Calculated properties

DFT (LDA) run on polar orthorhombic (Pca21) ZrO2 with Al on 3.12% of the cation sites and Ta on 3.12% of the cation sites, stress-free, one quasi-random Zr30AlTaO64 cell, uniform polarization reversal through the tetragonal structure (remark: the same calculation in r2SCAN+rVV10 missed its lab check; real films switch at far lower fields) finished: forward-switching intrinsic E_c, from the steepest gradient of the energy–polarization path = 8.9 MV/cm, backward-switching intrinsic E_c, from the steepest gradient of the energy–polarization path = 9.6 MV/cm